{"compound": "B_i in amorphous TiB2", "system": "relaxed from the largest voids, mean over sites", "method": "RPBE on r²SCAN geometries", "remark": "the same calculation in r2SCAN missed its lab check; a learned potential made the glass; the glass settled further at some sites; single hops understate the barrier to diffusion", "barrier of the easiest single hop [eV]": 1.18, "solution energy at the easiest hop's saddle (against bulk B) [eV]": 0.91}
{"compound": "InGaZnO4 in a low-density amorphous state at 5.53 g/cm³", "system": "O atom (bonded to 3 In; 2.63 Å from the defect) at an O vacancy with one H 2.7 Å away (charge -1; as H on metal; the missing O was bonded to 2 In and 1 Zn; the metals nearest to the vacant site are Zn at 1.7 Å, In at 1.7 Å, In at 2.3 Å, Zn at 3.2 Å and In at 3.3 Å)", "method": "r2SCAN meta-GGA", "remark": "not checked against measurements; a learned potential made the glass; metals trap two of the electrons, and in HSE06 such forms are almost never as stable as charge +1; without the cell's charged background, about 0.2 eV higher per unit of positive charge; with the core hole its sign may differ", "initial-state O 1s binding-energy shift (relative to its element's mean in the defect-free film) [eV]": -0.23, "initial-state O 1s binding-energy shift (relative to the same atom without the defect) [eV]": 0.07}
{"compound": "Ga interface diffusion at the Rh(111) ∥ α-Al2O3(0001) CSL interface (Al-terminated)", "system": "matched at 3:1 surface cells, rotated by 30°, Al2O3 strained by -2.2% and -2.2%", "method": "r2SCAN meta-GGA", "remark": "this method missed its lab check; an idealized interface; the cell's two interfaces act on each other across the thin layer", "energy of the substitutional Ga above the most stable state of Ga there [eV]": 0.00, "energy of the pair of substitutional Ga and a vacancy on Rh sites above the most stable state of Ga there [eV]": 0.49}
{"compound": "hydroxylated α-Al2O3(0001), with 15.3 bridging OH per nm²", "system": "C atom (bonded to 3 H and C; one of 6 alike) of intact adsorbed In(acac)3, coverage 0.73 per nm²", "method": "r²SCAN ΔSCF on r²SCAN+rVV10 geometries", "remark": "not checked against measurements", "core-level C 1s binding-energy shift (relative to C bonded to 3 H and C in gaseous In(acac)3) [eV]": -0.87, "initial-state part of the C 1s shift (relative to C bonded to 3 H and C in gaseous In(acac)3) [eV]": -0.02, "final-state (screening) part of the C 1s shift (relative to C bonded to 3 H and C in gaseous In(acac)3) [eV]": -0.85}
{"compound": "a-HfO2 functionalized with OH at 6.7 groups/nm²", "system": "surface O atom (bonded to 2 H and Hf; donating an H bond to O; 1.1 Å below the adsorbate-free surface's top heavy atom) beside intact adsorbed NbCl5, coverage 0.84 per nm²", "method": "PBEsol ΔSCF on r²SCAN+rVV10 geometries", "remark": "its lab check passed, but had no case like this; one small patch, and a learned potential made the glass; a bond of the surface opens", "core-level O 1s binding energy (from the vacuum level of the adsorbate-free surface, calibrated to one measured line) [eV]": 538.07, "core-level O 1s binding-energy shift (relative to the substrate's own line) [eV]": 3.56}
{"compound": "P_Si substitution at the coincidence-site-lattice interface between tetragonal MoSi2(110) and β-Si3N4(0001)", "system": "one solute atom per 0.53 nm², matched at 3:1 surface cells, rotated by 29.9°, Si3N4 strained by 3.1% and 2.8%", "method": "RPBE", "remark": "the same calculation in r2SCAN missed its lab check; an idealized interface, with no sites tried inside the Si3N4; the fracture surfaces are metastable", "Rice-Wang change in the work of separation per solute atom (negative if embrittling) (solute on the MoSi2 fracture surface) [eV]": 0.22}
{"compound": "RuTi", "space_group": "Pm-3m", "system": "(110) facet, 17.3 Å slab, relaxed in the 1×1 cell, cut between atomic planes 2.17 Å apart, with Ru and Ti outermost on both sides", "method": "r2SCAN meta-GGA", "work function [eV]": 4.54}
{"compound": "glassy Ga2O3", "system": "Ga atom (with a share of the trapped electrons; neighbours O at 1.91, 1.93 and 2.02 Å; nearest metal Ga at 2.40 Å; 1.63 Å from the defect) at an O vacancy holding one H (charge -1; as H on metal; the missing O was bonded to 3 Ga; nearest metals Ga at 1.6 Å, Ga at 1.9 Å, Ga at 2.1 Å, Ga at 3.2 Å and Ga at 3.4 Å)", "method": "LAK on r²SCAN geometries", "remark": "such values missed their lab check; a learned potential made the glass; metals trap two of the electrons; the sign means little, as η is near 1", "quadrupole coupling C_Q of ⁷¹Ga [MHz]": -33.6, "field-gradient asymmetry η": 0.87}
{"compound": "the reaction Ru(C6H6)(chd)* → Ru(C6H6)* + chd* on Ru(10-15) precovered with 5.9 CO per nm²", "system": "1.69 nm² cell, chd: 1,3-cyclohexadiene", "method": "harmonic transition-state theory on r²SCAN+rVV10//rev-vdW-DF2", "remark": "the same calculation in rev-vdW-DF2 missed its lab check on clean surfaces' barriers; an adsorbate's ring lies on the surface, and has nearly left its metal; the barrier may be too high, as the path starts above the reactants' lowest state; DFT didn't follow the whole path; may be too fast, as any rise to the separated fragments isn't counted", "log10 of the forward rate constant in s⁻¹ (200 °C)": -3.9, "log10 of the forward rate constant in s⁻¹ (300 °C)": -0.9, "log10 of the forward rate constant in s⁻¹ (400 °C)": 1.2}
{"compound": "reactant adduct in the vapor-phase ligand-exchange step Al(C2H5)2Cl + Zn(C2H5)2 → Al(C2H5)3 + Zn(C2H5)Cl", "system": "singlet", "method": "PBE0-D3(BJ)//ωB97X-D3(BJ)", "remark": "not checked against measurements", "enthalpy at 298 K relative to the separated reactants [kJ/mol]": -59.1}
{"compound": "wurtzite-structure AlN containing 12.5 at.% strontium and 12.5 at.% tin relative to total cations", "system": "stress-free, one quasi-random Al36Sr6Sn6N48 cell, lowest unconstrained path found for polarization reversal in 48 formula units", "method": "r²SCAN+rVV10", "volume per cation site (at the transition state) [Å³]": 24.44, "c/a ratio (at the transition state)": 1.626, "calculated band gap (at the transition state) [eV]": 1.26}
{"compound": "clean W(110) surface", "system": "O atom (bonded to H and C, and to W of the surface) of intact adsorbed CF3COOH, coverage 0.88 per nm²", "method": "RPBE ΔSCF on r²SCAN+rVV10 geometries", "remark": "its lab check passed, but had no case like this", "core-level O 1s binding energy (from the Fermi level, calibrated to one measured line) [eV]": 533.50}